Simulation summary

When Ta incorporated on the Pb sublattice (Ta<sub>Pb</sub>) in tetragonal PTO (P4mm) (sublattice concentration 1/8) is calculated with GGA-PBEsol (remark: doubtful), the total magnetic moment per cell is 0.097 μ_B and the largest atomic spin magnetic moment is 0.009 μ_B.